Simulation summary

[r²SCAN+rVV10] Hf2WS5Te (P3m1, #156): density = 6.977 g/cm3, mean distance to the closest neighbouring atom = 2.535 Å, a = 3.549 Å, lattice constant c = 18.08 Å, ⟨dNN⟩ (W site, 6-fold coordination) = 2.470 Å
[r2SCAN] Sc5GaAs6 (P4/mmm): density = 5.000 g/cm3, mean distance to the closest neighbouring atom = 2.718 Å, a = 3.844 Å, lattice constant c = 16.73 Å, ⟨dNN⟩ (As site, 6-fold coordination) = 2.741 Å
[PBEsol] Co3Pd2Pt3 intermetallic (P3m1, #156): density = 15.02 g/cm3, mean distance to the closest neighbouring atom = 2.599 Å, a = 2.694 Å, lattice constant c = 17.15 Å, avg. 1NN shell distance (Pt site) = 2.679 Å
[r2SCAN] niobium vanadium boride (Nb4VB6) (Cmmm, #65): density = 7.039 g/cm3, mean distance to the closest neighbouring atom = 2.057 Å, a = 3.121 Å, unit-cell edge length b = 22.59 Å, lattice constant c = 3.261 Å, ⟨dNN⟩ (Nb site, 7-fold coordination) = 2.414 Å
[r2SCAN] NiCu3Al4 intermetallic (Cmmm, #65): density = 5.915 g/cm3, mean distance to the closest neighbouring atom = 2.515 Å, a = 5.799 Å, unit-cell edge length b = 11.66 Å, lattice constant c = 2.966 Å, ⟨dNN⟩ (Ni site, 8-fold coordination) = 2.496 Å
[PBEsol] NaRb2Ag3BiSb (R3m, #160): density = 5.387 g/cm3, mean distance to the closest neighbouring atom = 3.002 Å, a = 6.236 Å, lattice constant c = 23.30 Å, ⟨dNN⟩ (Na site, 18-fold coordination) = 4.182 Å
[r2SCAN] CaGa2Bi2 intermetallic (P6_3/mmc, #194): density = 6.608 g/cm3, mean distance to the closest neighbouring atom = 2.761 Å, a = 4.412 Å, lattice constant c = 17.81 Å, ⟨dNN⟩ (Ga site, 4-fold coordination) = 2.709 Å
[r2SCAN] TiMo2Si3C6 (P3m1, #156): density = 4.740 g/cm3, mean distance to the closest neighbouring atom = 1.934 Å, a = 3.153 Å, lattice constant c = 16.12 Å, ⟨dNN⟩ (Ti site, 4-fold coordination) = 2.007 Å
[r2SCAN] HfPt7 intermetallic (I4/mmm, #139): density = 20.37 g/cm3, mean distance to the closest neighbouring atom = 2.787 Å, a = 3.970 Å, lattice constant c = 15.97 Å, ⟨dNN⟩ (Hf site, 12-fold coordination) = 2.798 Å
[r2SCAN] TaCu5 intermetallic (P-62m, #189): density = 10.92 g/cm3, mean distance to the closest neighbouring atom = 2.577 Å, a = 4.489 Å, lattice constant c = 4.344 Å, minimum distance from Cu to any other atom = 2.561 Å
[r2SCAN] CrRuCo4Al2 intermetallic (R-3m, #166): density = 7.731 g/cm3, mean distance to the closest neighbouring atom = 2.465 Å, a = 4.065 Å, lattice constant c = 19.93 Å, ⟨dNN⟩ (Ru site, 8-fold coordination) = 2.491 Å
[r2SCAN] ordered AgIn0.5Ga0.5Se0.5Te1.5 (Cm, #8), Cm-ordered, unlike-pair fraction 50%: density = 5.786 g/cm3, mean distance to the closest neighbouring atom = 2.606 Å, a = 12.32 Å, unit-cell edge length b = 8.982 Å, lattice constant c = 8.942 Å, angle β between the conventional lattice vectors a and c = 90.63 °